Calculated properties

Fe2PtNi9 [P-3m1], (0001) surface, 18.6 Å film by DFT (PBE) -> average distance from each atom to its closest neighbor 2.499 Å, slab thickness d between the centres of the outermost atoms 16.52 Å, smallest interatomic separation 2.464 Å
NiRb₂F₆ [Fm3̄m, no. 225], (110) surface plane, 8.9 Å film by DFT (PBEsol) -> average distance from each atom to its closest neighbor 2.033 Å, slab thickness d between the centres of the outermost atoms 8.305 Å, smallest interatomic separation 1.779 Å
MoP [P6₃/mmc, no. 194], (101̄0) surface plane, 5.5 Å film by DFT (PBEsol) -> average distance from each atom to its closest neighbor 2.396 Å, slab thickness d between the centres of the outermost atoms 4.687 Å, smallest interatomic separation 2.370 Å
Fe₂S₃ [R3̄c, no. 167], (0001) surface plane, 7.0 Å film by DFT (PBE) (remark: doubtful) -> average distance from each atom to its closest neighbor 2.285 Å, slab thickness d between the centres of the outermost atoms 4.866 Å, smallest interatomic separation 2.275 Å